The reaction PH3(g) → PH2* + H* (dissociative adsorption; PH2 goes to the Si atom and H to the C atom) at an atom of a step's edge and a top atom bonded to it (bare Si and bare C) on otherwise H-covered 4H-SiC(000-1) with bilayer steps (2.62 nm² cell) was studied in RPBE//r2SCAN+rVV10 (remark: not checked against measurements), where its adsorption energy before reaction (negative if bound) equals -0.13 eV and its reaction energy (from the separated reactants to the product) equals -2.16 eV.